Simulation summary

| Formula | System | Method | Remark | ¹⁷O quadrupolar coupling constant C_Q [MHz] |
|---|---|---|---|---|
| amorphous InGaZnO4 (cooled at 270 K/ps) | O atom (bonded to 2 In and 1 Ga at 1.82 to 2.18 Å) (the lower in coupling of 2 such), defect-free, quenched sample 3 | HSE06 on r²SCAN geometries | such values missed their lab check; a learned potential made the glass | 4.80 |